4H-decorated Si vacancy near the Si$_4$O$_5$N$_2$/Si(001) interface, at a depth of 3.4 Å in the Si from interface 1; HISS (remark: one site in one model; a nearby site is lower; a lower state of another sort isn't counted; a broken-symmetry spin state; not checked against measurements); E$_B$ (positive = exothermic binding) from 4 atomic H, same charge 0 on both sides of the reaction 13.15 eV; E$_b$(4 H), free-atom reference, positive if bound, E$_F$ = E$_{VBM}$ + E$_g$/2 of Si 13.15 eV
Si vacancy with added 4 H near the interface of SiO2 on the polar faces of 4H-SiC, in the 4H-SiC, 0.7 Å away from interface 1 with SiO$_2$, Si face (0001); r2SCAN meta-GGA (remark: one site in one model; the defect moves or rebonds away from this site; includes a wider rearrangement of the stack; not checked against measurements); E$_B$ (positive = exothermic binding) from 4 atomic H, same charge 0 on both sides of the reaction 15.74 eV; binding energy (positive if bound) relative to 4 free H atoms (Fermi level at the VBM of 4H-SiC) 13.27 eV; binding energy (positive if bound) relative to 4 free H atoms (Fermi level at mid-gap of 4H-SiC) 15.20 eV